Simulation summary

compound	symmetry	case	functional	remark	result
gas-phase ligand exchange via proton transfer VCl₄ + CH₃CH(CH₃)OH → V(CH₃CH(CH₃)O)Cl₃ + HCl	-	-	transition-state theory with Eckart tunneling on PBE0-D3(BJ)//ωB97X-D3(BJ)	the same calculation in ωB97M-V missed its lab check on rates	log10 of the rate constant in cm³ molecule⁻¹ s⁻¹ (100 °C, high-pressure limit) -15.4; log10 of the rate constant in cm³ molecule⁻¹ s⁻¹ (200 °C, high-pressure limit) -15.2; log10 of the rate constant in cm³ molecule⁻¹ s⁻¹ (300 °C, high-pressure limit) -15.1; log10 of the rate constant in cm³ molecule⁻¹ s⁻¹ (400 °C, high-pressure limit) -15.0
ordered Ga₀.₇₅Al₀.₂₅P	P4̄3m, No. 215	sulfur replacing phosphorus, ordered alloy, at the chemical-potential limit that minimizes the defect formation energy, μ_S = -1.78 eV and μ_P = -1.05 eV referenced to the elements	r2SCAN with HSE06 band edges + a hydrogenic model with r2SCAN's band mass	not checked against measurements	formation energy with Fermi level at valence band top (charge 0) 1.62 eV
reaction Ir(cod)(Cp)* → Ir(cyclo[CCHCHCHCH])(cod)* + H* on Ir(211) precovered with 7.7 NH per nm²	-	1.82 nm² cell, cod: 1,5-cyclooctadiene	optB88-vdW//rev-vdW-DF2	the same calculation in rev-vdW-DF2 missed its lab check on clean surfaces' barriers; an adsorbate's ring lies on the surface, and has nearly left its metal	activation barrier from the adsorbed reactant 0.75 eV
(101) surface of α-cristobalite SiO₂ with 4.9 Q³ silanols per nm²	-	reaction O-Ta(NMe2)4* + H2 → O-TaH(NMe2)3* + HNMe2 (co-reactant's ligand exchange; following O-H* + Ta(NMe2)5 → O-Ta(NMe2)4* + HNMe2; the grafted Ta is bonded to one O of the surface), simulation cell of area 1.63 nm²	transition-state theory on RPBE//r2SCAN+rVV10	r2SCAN+rVV10 missed its lab check on barriers	log10 of the rate of crossing the barrier in s⁻¹ (from the gas at 1 Torr, per free site, 100 °C) -11.4; log10 of the rate of crossing the barrier in s⁻¹ (from the gas at 1 Torr, per free site, 200 °C) -8.3; log10 of the rate of crossing the barrier in s⁻¹ (from the gas at 1 Torr, per free site, 300 °C) -6.2; log10 of the rate of crossing the barrier in s⁻¹ (from the gas at 1 Torr, per free site, 400 °C) -4.7
O vacancy–N complex in the interface region of SiO₂ on Si(001), model no. 3	-	a-SiO₂ side of interface 1, d = 5.6 Å	HSE	one site in one model; one charge is only metastable; this method missed its lab check	transition level above valence band of Si (0/-1) -0.20 eV
(V_S + N) near the interface of monolayer WS₂ with an overlying amorphous HfO₂ film	-	at a depth of 1.5 Å in single-layer WS₂ from interface 1	TASK	one site in one model; shallow levels aren't counted	stable charge with the Fermi level at the VBM of monolayer WS2 1 e; stable charge with the Fermi level at the CBM of monolayer WS2 -1 e
monoclinic HfO2	P21/c	Ti on Hf's site next to interstitial N, charge 0, spin 1/2, about C1 symmetry, nucleus: N with 1 O at 1.32 Å, 1 Ti at 2.04 Å and 2 Hf at 2.24 to 2.45 Å, part of the defect and with the most spin	r2SCAN on HSE06 geometries	this charge is never the stable one	quadrupole coupling eQVzz/h of ¹⁴N -4.28 MHz; net spin on the atom (in its Voronoi cell) 0.542 electrons
clean AlN(101̄0)	-	band of the Al-N stretch of N bonded to Al and two C (mixed with the symmetric N-C stretch of CH3 bonded to N; one mode per cell) at the reacting site after the step SiMe3(NMe2) → SiMe3* + NMe2*, simulation cell of 0.9 nm²	GGA-PBEsol	the product may have lower forms	mean length of the stretching bonds 1.835 Å
AlCl3F adsorbed on Al-terminated Al3Ta(110) precovered with 8.6 F per nm²	-	1.4 nm² cell	rev-vdW-DF2	this method missed its lab check on clean surfaces; the surface itself rearranges; an adsorbed state may be short-lived	formation energy (against Al(s), HCl(g), HF(g) and H2(g)) -6.56 eV
alpha-aluminum oxide	R3̄c, No. 167	osmium replacing aluminum, charge +1, spin 1, about C1 symmetry, nucleus: O with 3 Al at 1.85 to 2.00 Å and 1 Os at 1.98 Å, 1.98 Å from the atom with the most spin	DD-PBE0 on HSE06 geometries	not fully relaxed	isotropic ¹⁷O hyperfine coupling a -2.54 MHz; axial ¹⁷O hyperfine coupling b (A∥ = a + 2b) -5.53 MHz; quadrupole coupling eQVzz/h of ¹⁷O -3.75 MHz; net spin on the atom (in its Voronoi cell) 0.068 electrons
Sc substituting for one Pt atom in the first layer of the Pt(111) surface	-	-	r2SCAN+rVV10 on rescaled rev-vdW-DF2 geometries	the same calculation in rev-vdW-DF2 missed its lab check on pure metals	substitution energy (Sc taken from solid Sc, Pt returned to solid Pt) -4.17 eV; segregation energy (from the like site 4.6 Å deep, negative if this site is favored) 0.38 eV
clean Pd(111)	-	C atom (in C2H5; bonded to 3 H and C; one of 2 alike) of reacted AlEt3 (split into C2H5Al (on Pd) and 2 × C2H5 (on Pd)), coverage 0.95 × 10¹⁴ cm⁻²	r2SCAN ΔSCF on r2SCAN+rVV10 geometries	its lab check passed, but had no case like this; other products may be lower	core-level C 1s binding energy (from the Fermi level, calibrated to one measured line) 283.94 eV
HfSiO4	I41/amd	Ti on Hf's site, charge +1, spin 1/2, about C1 symmetry, nucleus: Ti with 7 O at 1.93 to 2.23 Å, part of the defect, 2.82 Å from the atom with the most spin	DD-PBE0 on HSE06 geometries	transition-metal guests' couplings missed their lab check	isotropic ⁴⁷Ti hyperfine coupling a 1.25 MHz; axial ⁴⁷Ti hyperfine coupling b (A∥ = a + 2b) -0.14 MHz
SiBrCl₂* → SiCl₂* + Br* on Si-terminated HfSi(210) (b < c < a)	-	-	optB88-vdW//rev-vdW-DF2	the same calculation in rev-vdW-DF2 missed its lab check	activation barrier from the adsorbed reactant 0.04 eV
layer of atomic O on the Si-terminated MnP-type RhSi(011) surface	-	b < a < c, O coverage 10.1 nm⁻²	rev-vdW-DF2	this method missed its lab check on pure metals; the layer reconstructs the surface, and other reconstructions may be lower; metastable, as a structure with a displaced host atom lies over 1 eV lower	mean adsorption energy per O atom (O taken from gaseous H2O minus H2, negative if exothermic) -0.23 eV
Co on W's site beside O on Se's site in free-standing monolayer 2H-WSe₂	-	-	HSE	not checked against measurements	binding energy (positive if they attract) (between neutral defects) 0.44 eV
In-Ga-Zn oxide (amorphous, 1:4:1 metal atomic ratio)	-	Ga atom (bonded to 4 O; 2.75 Å from the defect) at an O vacancy holding one H (charge +1; as H on metal; the missing O was bonded to 1 In, 1 Ga and 1 Zn; nearest metals Ga at 2.1 Å, Zn at 2.1 Å, In at 2.7 Å, Ga at 2.7 Å and Zn at 3.1 Å)	r²SCAN	not checked against measurements; a learned potential made the glass; without the cell's charged background, about 0.2 eV higher per unit of positive charge; with the core hole its sign may differ	initial-state Ga 1s binding-energy shift (relative to its element's mean in the defect-free film) -0.31 eV; initial-state Ga 1s binding-energy shift (relative to the same atom without the defect) -0.21 eV
amorphous In-Zn oxide (In:Zn = 5:1)	-	Zn atom (bonded to 4 O; 3.86 Å from the defect) at interstitial H (charge +1; as a hydroxyl; nearest metals Zn at 2.4 Å, In at 2.6 Å, In at 2.7 Å, In at 2.8 Å and Zn at 2.8 Å)	HSE06 on r2SCAN geometries	such values missed their lab check; a learned potential made the glass	quadrupole coupling C_Q of ⁶⁷Zn 24.7 MHz
CHCHCCHCHCHCC* + O* -> CHCHCCCHCHCC* + OH* on Rh (100)	-	-	rev-vdW-DF2	this method missed its lab check	activation barrier from the separately adsorbed reactants 1.38 eV
gallium vacancy in the vicinity of the interface between a pseudomorphic Al₀.₂₅Ga₀.₇₅N layer and GaN(0001)	-	6.2 Å into the GaN from interface 1 (Ga-face (0001) GaN against Al₀.₂₅Ga₀.₇₅N), site bonded to 4 N	HISS	one site in one model; a metastable level in HSE06; the defect moves or rebonds away from this site; a broken-symmetry spin state; the same calculation in HSE06 missed its lab check	transition level above valence band of GaN (+2/+1) 0.33 eV
amorphous Ga-Zn oxide (Ga:Zn = 1:1)	-	O atom (bonded to 2 Ga and 2 Zn; 3.78 Å from the defect) at interstitial H (charge +1; as a hydroxyl; nearest metals Zn at 2.5 Å, Ga at 2.5 Å, Ga at 2.5 Å, Ga at 2.6 Å and Zn at 2.8 Å)	r²SCAN	such values missed their lab check; a learned potential made the glass; includes a lasting rearrangement of the glass	quadrupole coupling C_Q of ¹⁷O 2.29 MHz; field-gradient asymmetry η 0.77
amorphous As2Se3	-	one He atom, at one cell's bottleneck, centred 2.32 Å from the nearest atom of the undisturbed glass, closest contact He to As 2.68 Å	transition-state theory on r2SCAN+rVV10	not checked against measurements; a learned potential made the glass; uncertain by an order of magnitude or more; a real film may be far more permeable	log10 of the permeability in mol/(m s Pa) (that cell's, dilute gas, 25 °C) -20.9; log10 of the permeability in mol/(m s Pa) (that cell's, dilute gas, 200 °C) -18.0; log10 of the permeability in mol/(m s Pa) (that cell's, dilute gas, 400 °C) -16.6
bare m-ZrO₂(1̄11) surface	-	O atom (bonded to C; 5.3 Å above the adsorbate-free surface's top heavy atom) of intact adsorbed W(CO)6, coverage 0.75 × 10¹⁴ cm⁻²	r2SCAN ΔSCF on r2SCAN+rVV10 geometries	its lab check passed, but had no case like this	core-level O 1s binding energy (from the vacuum level of the adsorbate-free surface, calibrated to one measured line) 537.75 eV; core-level O 1s binding-energy shift (relative to the substrate's own line) 2.60 eV; initial-state part of the O 1s shift (relative to the substrate's own line) 1.84 eV; final-state (screening) part of the O 1s shift (relative to the substrate's own line) 0.76 eV
loss of F from Al(N(CH₃)₂)F* forming Al(N(CH₃)₂)* and F* over NiAl(100) (Al-terminated)	-	-	r2SCAN+rVV10//rev-vdW-DF2	this method puts whole depositions too far uphill	reaction energy (each species adsorbed separately) -0.03 eV
IrCl₃ + N₂O → IrOCl₃ + N₂ (O transfer, gas phase)	-	-	transition-state theory with Eckart tunneling on PBE0-D3(BJ)//ωB97X-D3(BJ)	the same calculation in ωB97M-V missed its lab check on rates; needs a change of spin, so may be far slower; strong spin-orbit coupling is left out; a far lower saddle may exist	log10 of the rate constant in cm³ molecule⁻¹ s⁻¹ (100 °C, triplet path, high-pressure limit) -20.9; log10 of the rate constant in cm³ molecule⁻¹ s⁻¹ (200 °C, triplet path, high-pressure limit) -19.3; log10 of the rate constant in cm³ molecule⁻¹ s⁻¹ (300 °C, triplet path, high-pressure limit) -18.1; log10 of the rate constant in cm³ molecule⁻¹ s⁻¹ (400 °C, triplet path, high-pressure limit) -17.3
wurtzite GaN	P63mc	Cr on Ga's site, charge -1, spin 2, about C3v symmetry, nucleus: N with 3 Ga at 1.92 Å and 1 Cr at 2.02 Å, 2.02 Å from the atom with the most spin	r2SCAN on HSE06 geometries	-	quadrupole coupling eQVzz/h of ¹⁴N -0.94 MHz; net spin on the atom (in its Voronoi cell) 0.019 electrons
H-covered GaN(0001)	-	neutral As atom on N's site, H on three top atoms in four, 1.05 nm² cell	HSE06-D3(BJ)//r2SCAN+rVV10	r2SCAN+rVV10 missed its lab check	segregation energy from the sixth atomic layer to the second atomic layer (negative if favourable) -1.62 eV
wurtzite cadmium selenide	-	gold replacing cadmium, at the chemical-potential limit giving the lowest formation energy, Δμ(Au) = 0 eV, Δμ(Cd) = -1.27 eV (elemental references)	r2SCAN+rVV10 with HSE06 band edges	not checked against measurements	formation energy with Fermi level at valence band top (charge +2) 1.86 eV; formation energy with Fermi level at valence band top (charge -1) 2.17 eV
bare Ag(111)	-	ordered monolayer of the thiol C7H8S (R-SH → RS* + ½ H2, R = benzyl)	BEEF-vdW on rev-vdW-DF2 geometries	this kind of calculation missed its lab check; without the metal adatoms that real thiolates bind	packing density with the lowest energy per molecule (out of 3.47, 3.97 and 4.63) 3.97 molecules/nm²
gaseous Ni(SiCl3)Cp	-	-	PBE0-D3(BJ)//ωB97X-D3(BJ)	a ground state's spin is unsure	energy of the singlet relative to the triplet 8.9 kJ/mol
amorphous-phase In₂O₃	-	O atom (neighbours In at 2.06 Å (which has 5 O), In at 2.12 Å (6 O), In at 2.15 Å (6 O); 3.86 Å from the defect) at an O vacancy (charge +2; the missing O was bonded to 4 In; nearest metals In at 2.1 Å, In at 2.1 Å, In at 2.6 Å, In at 3.0 Å and In at 3.5 Å), smeared by 1 eV, energy axis anchored to the peak position measured for ZnO	r2SCAN with half a core hole	not checked against measurements; a learned potential made the glass	peak cross-section of the O K-edge absorption (1st of 4 peaks) 1.07 Mb; peak cross-section of the O K-edge absorption (2nd of 4 peaks) 0.79 Mb; peak cross-section of the O K-edge absorption (3rd of 4 peaks) 0.95 Mb; peak cross-section of the O K-edge absorption (4th of 4 peaks) 0.46 Mb
gas-phase protonolysis TS for Ta(NH₂)Br₄ + NH₃ → Ta(NH₂)₂Br₃ + HBr	-	singlet PES, step 2/2	ωB97X-D3(BJ)	-	magnitude of the imaginary frequency 641 cm-1; total Hirshfeld charge on the first reactant's atoms -0.08 e